Simulation summary

Calculations on an O vacancy near the interface of monoclinic HfO$_{2}$(001) on amorphous SiO$_{2}$ (interface 1, 0.2 Å deep in the monoclinic HfO$_{2}$) with TASK (remark: one site in one model; the defect moves or rebonds away from this site; the same calculation in HSE06 missed its lab check) yield a transition level above valence band of monoclinic HfO2 (+2/0) of 4.63 eV.